Relaxed structures from a DFT study of these cases:
- an O vacancy with added Se near the interface of amorphous SiO2 on amorphous InGaZnO4
- an O vacancy near the interface of amorphous SiO2 on amorphous InGaZnO4

They can include metastable forms and reference structures, such as a clean host or a free molecule. Learned potentials proposed many of the starting structures, and made any amorphous part.

A periodic cell (Ga20In20O149SeSi35Zn20, charge +5, net moment 1 μB), relaxed in HSE06:
245
Lattice="11 0 0 0 11 0 0 0 26.3236" pbc="T T T"
O 6.882 4.583 0.096
Si 9.284 10.131 0.051
O 7.593 10.023 0.199
O 4.58 10.386 0.28
O 9.768 0.586 0.376
O 6.697 1.942 0.435
Zn 8.851 2.177 0.403
Zn 0.474 5.855 0.468
O 1.566 7.527 0.52
O 4.62 3.814 0.559
Ga 6.217 0.203 0.695
O 2.078 2.551 0.714
O 1.93 10.457 0.838
In 5.392 5.854 0.921
O 9.596 6.072 1.037
O 6.726 7.457 1.084
O 10 9.115 1.129
Ga 0.872 8.866 1.783
Zn 2.997 3.923 1.906
In 8.68 7.645 1.877
O 9.119 3.27 2.006
In 1.806 1.091 2.189
O 1.071 4.82 2.152
Zn 4.506 9.575 2.53
O 5.994 10.959 2.497
O 4.287 5.508 2.683
Ga 10.687 3.718 2.788
O 2.658 8.566 2.77
Zn 7.823 2.563 3.149
O 10.912 7.667 3.101
O 0.646 10.363 3.211
O 5.992 2.97 3.277
O 3.392 0.052 3.387
O 0.457 2.162 3.415
O 3.126 2.64 3.445
O 8.128 8.668 3.613
Zn 0.783 6.064 3.711
Zn 3.654 7.128 3.658
Zn 7.4 10.434 3.745
Ga 5.501 4.637 3.821
O 6.945 5.765 3.91
In 4.943 1.336 3.986
Ga 2.19 9.838 4.083
O 8.505 1.044 4.171
O 5.064 8.418 4.198
O 10.305 4.665 4.419
In 10.559 0.701 4.608
Zn 6.793 7.581 4.729
In 9.899 8.341 4.786
O 2.323 6.362 4.889
Ga 2.424 2.303 5.127
O 6.189 0.063 5.239
In 8.377 5.077 5.269
O 4.704 4.729 5.507
O 1.508 0.767 5.568
O 7.258 3.37 5.744
O 2.455 9.184 5.731
O 8.554 7.07 5.838
O 9.936 10.112 5.791
O 4.109 1.968 5.928
Zn 5.037 9.526 5.869
Ga 3.004 5.107 6.093
In 7.746 1.307 6.201
O 1.793 3.718 6.194
Zn 10.827 3.862 6.211
O 0.129 7.294 6.195
O 9.978 2.065 6.395
Ga 1.874 7.647 6.532
Ga 5.613 3.648 6.765
O 6.126 8.147 6.9
O 9.422 4.938 7.257
In 1.941 10.626 7.289
O 3.042 6.431 7.4
Ga 9.87 6.815 7.465
O 4.151 10.32 7.475
Ga 4.426 1.149 7.642
O 6.102 1.926 7.553
Zn 9.774 10.058 7.708
O 6.469 5.024 7.803
Zn 5.216 6.641 7.802
O 7.761 10.788 7.878
Ga 7.326 8.918 8.046
O 4.06 3.942 8.054
Zn 10.583 1.815 8.316
O 8.681 2.342 8.256
O 9.058 8.295 8.303
O 1.662 8.728 8.268
O 2.706 1.39 8.447
Ga 8.003 4.113 8.415
O 0.232 0.032 8.496
Ga 2.481 3.216 8.669
O 0.643 3.401 8.832
O 0.256 6.344 8.825
Ga 6.919 1.142 9.172
O 4.328 7.674 9.302
In 2.179 7.047 9.438
In 4.595 9.7 9.535
O 5.06 0.728 9.621
Ga 10.776 4.812 9.656
O 6.838 3.075 9.79
Zn 5.107 4.03 9.809
O 6.668 8.969 9.8
O 8.922 4.885 9.877
Zn 0.864 9.687 10.008
O 3.217 3.24 10.475
O 6.11 5.773 10.599
O 2.837 10.13 10.732
O 7.678 0.567 10.791
In 3.038 1.182 10.826
O 3.245 5.977 10.932
O 10.187 10.184 10.929
Ga 7.878 5.843 11.035
Ga 4.792 6.953 10.954
In 8.238 9.508 11.06
O 1.288 8.05 11.226
O 0.469 4.98 11.37
O 9.65 2.412 11.621
In 7.634 2.509 11.636
O 8.806 7.291 11.644
Zn 2.46 4.478 11.815
Ga 10.423 0.757 11.856
O 1.174 1.325 11.921
O 4.63 8.423 12.085
In 0.023 6.865 12.339
O 5.795 2.855 12.526
O 7.76 4.638 12.54
Zn 10.7 3.703 12.654
In 2.576 8.798 12.76
O 3.62 1.289 12.895
O 7.385 9.237 13.179
O 6.006 0.319 13.28
Ga 5.566 9.494 13.283
Si 5.091 1.685 13.438
Se 6.34 4.902 13.544
O 9.746 10.919 13.501
Zn 8.386 7.628 13.603
O 2.083 4.306 13.705
O 10.247 5.415 13.723
O 10.233 8.277 13.705
O 1.862 6.947 13.807
O 1.23 10.102 13.822
In 1.78 1.364 13.972
Zn 7.845 0.118 14.083
O 10.897 2.389 14.08
Si 10.68 9.745 14.204
O 7.134 6.353 14.493
O 4.135 9.323 14.456
O 8.205 2.049 14.608
Si 2.128 5.597 14.65
O 5.058 2.166 14.938
Si 9.73 2.359 15.176
Si 10.151 5.301 15.31
O 3.412 5.631 15.639
In 6.656 3.131 15.666
O 9.617 3.863 15.766
O 10.303 9.792 15.782
O 2.129 1.774 15.892
O 0.735 5.466 15.913
O 9.199 6.411 16
Si 7.579 6.175 16.142
Si 4.199 9.649 16.074
O 5.524 10.575 16.234
O 10.069 1.325 16.342
O 7.978 10.83 16.506
O 2.867 10.369 16.565
O 7.158 4.764 16.682
Si 9.607 10.843 16.784
O 6.889 7.376 16.935
O 4.471 8.352 16.959
Si 2.488 0.853 17.143
O 4.58 3.686 17.068
Si 3.786 5.094 17.143
Si 6.577 0.149 17.298
O 6.328 1.792 17.417
Si 0.866 5.409 17.686
Si 5.519 7.484 17.827
O 2.358 4.861 17.86
O 3.782 1.363 18.006
O 4.755 6.073 17.956
Si 4.923 2.463 18.084
O 0.673 6.937 18.128
O 1.303 0.737 18.208
O 10.755 4.454 18.324
O 9.959 10.598 18.312
O 6.499 10.597 18.779
Si 10.972 0.624 19.098
O 10.169 2.021 19.172
O 5.966 8.107 19.24
O 5.308 3.014 19.518
O 2.617 8.05 19.5
Si 1.151 7.383 19.63
Si 10.423 3.527 19.663
Si 5.919 9.593 19.928
O 4.357 9.87 20.208
O 0.175 8.434 20.357
O 0.32 0.056 20.544
O 3.165 4.119 20.511
O 9.159 4.057 20.524
O 1.259 6.01 20.46
O 0.724 3.499 20.6
Si 4.718 3.847 20.78
Si 3.341 8.755 20.778
O 5.401 5.307 20.916
Si 1.758 4.614 21.097
Si 0.635 9.68 21.319
O 6.697 9.798 21.298
O 4.06 7.583 21.624
O 2.208 9.497 21.644
O 4.927 2.978 22.104
Si 8.823 3.984 22.12
Si 5.032 6.38 22.077
O 7.534 3.065 22.413
O 6.423 7.036 22.506
O 1.842 4.808 22.687
O 8.533 5.458 22.73
O 10.879 9.71 22.719
O 8.871 8.067 22.781
Si 6.797 10.412 22.817
O 6.128 0.87 22.932
O 10.155 3.479 22.888
Si 6.155 2.466 23.016
O 8.393 10.636 23.034
Si 7.88 6.865 23.138
O 4.325 5.552 23.298
Si 9.444 9.466 23.369
Si 2.881 5.077 23.887
O 6.136 9.462 23.925
O 5.863 2.974 24.53
Si 10.52 3.509 24.466
O 0.66 2.411 24.789
O 2.916 3.701 24.76
O 2.378 6.353 24.766
O 7.668 6.848 24.763
O 9.622 9.415 24.968
O 10.842 4.981 25.113
O 2.807 9.126 25.111
O 2.882 0.934 25.163
O 9.062 3.247 25.181
Si 2.16 2.398 25.408
In 6.325 8.382 25.581
In 8.705 5.283 25.717
Si 2.774 7.606 25.714
Si 3.042 10.508 25.948
Si 5.946 3.271 26.11
O 4.338 7.338 26.183

A periodic cell (Ga20In20O150Si35Zn20), relaxed in r2SCAN:
245
Lattice="11 0 0 0 11 0 0 0 26.3236" pbc="T T T"
Si 9.343 10.159 0.062
O 7.656 10.061 0.185
O 9.823 0.628 0.363
O 6.725 1.969 0.444
Zn 0.513 5.848 0.481
O 1.564 7.566 0.523
Zn 8.859 2.192 0.57
O 4.631 3.849 0.561
Ga 6.271 0.225 0.7
O 2.111 2.595 0.652
O 2.186 10.525 0.81
O 9.627 6.104 0.934
In 5.432 5.874 0.973
O 6.727 7.502 1.12
O 10.05 9.123 1.116
Zn 2.94 3.98 1.898
In 8.736 7.634 1.869
Ga 0.861 8.811 1.902
O 8.981 3.425 2.026
In 1.815 1.116 2.132
O 1.036 4.869 2.16
O 5.94 10.852 2.448
O 4.184 5.536 2.646
Zn 4.473 9.496 2.66
Ga 10.596 3.795 2.78
O 2.603 8.572 2.858
O 5.862 2.967 3.081
O 10.832 7.634 3.136
O 0.64 10.405 3.061
O 0.344 2.18 3.204
O 3.066 2.587 3.301
Zn 7.742 2.76 3.307
O 3.438 0.003 3.417
O 8.12 8.706 3.517
O 6.927 5.674 3.697
Zn 7.449 10.473 3.699
Ga 5.42 4.608 3.758
Zn 3.522 7.078 3.751
Zn 0.707 6.038 3.854
O 8.44 1.098 4.008
In 4.968 1.318 3.956
Ga 2.103 9.977 4.15
O 5.026 8.329 4.224
O 10.171 4.752 4.375
Zn 6.764 7.514 4.43
In 10.483 0.775 4.51
In 9.814 8.298 4.881
Ga 2.398 2.348 5.021
O 2.237 6.352 4.975
O 6.249 0.057 5.202
O 1.534 0.74 5.315
O 4.669 4.798 5.417
In 8.212 5.105 5.373
O 7.122 3.307 5.487
O 8.241 7.145 5.725
O 1.819 9.168 5.703
O 9.759 10.167 5.681
O 4.099 2.022 5.795
Zn 5.221 9.493 5.843
O 1.629 3.776 5.863
In 7.816 1.369 6.211
O 9.957 2.048 6.152
Zn 10.713 3.843 6.156
Ga 2.965 5.043 6.204
O 10.998 7.227 6.311
Ga 5.459 3.586 6.688
Ga 1.772 7.638 6.678
O 3.928 10.319 7.063
O 9.321 4.919 7.224
O 5.824 8.188 7.21
In 1.691 10.72 7.195
O 3.063 6.512 7.391
Ga 4.35 1.066 7.531
O 5.988 1.912 7.493
Zn 9.605 10.068 7.629
O 3.763 3.985 7.672
O 6.443 4.934 7.663
Ga 9.874 6.694 7.678
O 7.623 10.629 7.85
Zn 5.141 6.439 7.862
Zn 10.334 1.879 8.18
Ga 7.245 8.784 8.155
O 0.017 0.095 8.328
O 2.656 1.367 8.284
O 8.402 2.218 8.276
O 9.026 8.258 8.262
O 1.915 8.815 8.352
Ga 7.771 3.974 8.616
Ga 2.492 3.178 8.743
O 0.601 3.328 8.721
O 0.187 6.317 8.938
In 4.024 9.415 9.035
Ga 6.848 1.036 9.081
O 4.99 0.359 9.367
O 4.383 7.406 9.509
In 2.4 6.343 9.647
Ga 10.793 4.689 9.679
O 6.63 3.039 9.896
O 8.94 4.716 9.896
O 6.85 8.591 9.974
Zn 1.013 9.292 10.065
O 3.382 3.006 10.425
O 7.671 0.409 10.641
O 6.464 5.788 10.827
O 2.867 9.984 10.759
In 3.278 0.981 10.928
Zn 5.252 3.967 10.913
Ga 5.649 7.394 10.863
O 10.457 10.079 10.865
In 8.486 9.437 10.963
O 1.569 7.76 11.207
O 9.853 2.21 11.401
O 0.422 4.801 11.425
Ga 8.181 5.604 11.377
In 7.825 2.322 11.495
Zn 2.329 4.24 11.574
Ga 10.758 0.667 11.795
O 4.085 5.301 11.833
O 9.102 7.131 11.785
O 1.408 1.435 11.936
O 4.937 8.404 12.2
O 5.915 2.481 12.418
In 0.275 6.752 12.489
Zn 10.305 3.706 12.641
O 8.12 4.197 12.605
In 2.867 8.693 12.769
O 7.753 9.393 12.912
O 3.74 1.109 13.029
O 4.591 5.385 13.265
O 10.083 10.941 13.435
O 6.078 0.063 13.606
Si 5.232 1.453 13.55
O 2.356 4.034 13.567
O 2.249 6.709 13.568
Ga 5.903 9.146 13.606
Zn 8.653 7.811 13.654
Zn 8.071 0.099 13.824
O 10.289 5.414 13.76
O 10.53 8.273 13.8
O 1.523 10 13.767
In 1.955 1.932 13.951
Si 3.099 5.408 14.057
O 10.901 2.594 14.153
Si 10.991 9.774 14.19
O 8.276 1.974 14.279
In 6.782 3.679 14.263
O 6.828 7.75 14.55
O 4.214 9.14 14.563
O 5.334 2.336 14.872
Si 9.619 2.439 15.108
Si 9.875 5.361 15.3
O 6.451 5.233 15.454
O 9.151 3.928 15.624
O 3.462 5.523 15.62
O 8.779 6.536 15.592
Si 7.123 6.639 15.703
O 10.514 9.962 15.755
O 2.241 1.889 15.931
Si 4.185 9.609 16.122
O 0.202 5.522 16.176
O 9.937 1.471 16.348
O 5.51 10.533 16.289
O 8.037 10.729 16.499
O 2.86 10.405 16.566
Si 9.651 10.919 16.721
Si 2.572 0.911 17.137
O 4.523 3.66 17.138
Si 3.666 5.009 17.135
O 4.374 8.379 17.14
O 6.743 7.2 17.161
Si 6.633 0.12 17.267
O 6.427 1.716 17.478
Si 0.681 5.432 17.701
O 2.178 4.826 17.776
O 3.881 1.325 18.027
Si 5.054 2.431 18.011
Si 5.349 7.394 17.959
O 4.502 6.031 18.081
O 1.354 0.886 18.204
O 0.645 6.959 18.254
O 10.04 10.667 18.259
O 10.63 4.519 18.529
O 6.578 10.43 18.729
Si 0.029 0.675 19.073
O 10.168 2.027 19.298
O 5.82 8.002 19.396
O 5.394 2.991 19.502
O 2.652 8.107 19.571
Si 1.205 7.389 19.694
Si 10.383 3.54 19.79
Si 5.942 9.549 19.916
O 4.41 9.928 20.307
O 0.41 0.054 20.503
O 3.158 4.017 20.451
O 0.223 8.421 20.461
O 1.374 6.039 20.552
O 0.687 3.528 20.733
Si 4.728 3.804 20.714
O 9.107 4.058 20.664
Si 3.391 8.798 20.844
O 5.343 5.296 20.908
Si 1.812 4.598 21.105
Si 0.689 9.714 21.339
O 6.78 9.774 21.265
O 4.086 7.612 21.713
O 2.255 9.539 21.721
O 4.917 2.975 22.087
Si 5.073 6.386 22.073
Si 8.809 3.974 22.252
O 6.519 6.989 22.405
O 7.506 3.074 22.534
O 1.963 4.801 22.693
O 10.898 9.797 22.723
O 8.937 8.064 22.815
Si 6.818 10.383 22.78
O 6.114 0.834 22.9
Si 6.103 2.433 23.032
O 10.146 3.421 22.964
O 8.571 5.436 22.959
O 8.405 10.649 23.047
Si 7.896 6.903 23.202
O 4.43 5.591 23.36
Si 9.477 9.495 23.381
O 6.185 9.368 23.84
Si 2.966 5.11 23.905
Si 10.573 3.462 24.528
O 5.779 2.891 24.551
O 0.749 2.375 24.732
O 2.998 3.727 24.754
O 2.415 6.381 24.769
O 7.631 6.939 24.81
O 9.693 9.456 24.97
O 3.002 0.976 25.076
O 10.925 4.949 25.117
O 2.841 9.139 25.062
O 9.139 3.202 25.285
Si 2.244 2.413 25.37
In 8.718 5.282 25.647
In 6.246 8.487 25.646
Si 2.783 7.643 25.73
Si 3.184 10.54 25.857
Si 5.94 3.278 26.112
O 4.333 7.374 26.234
O 6.875 4.611 26.311
O 4.792 10.363 26.288
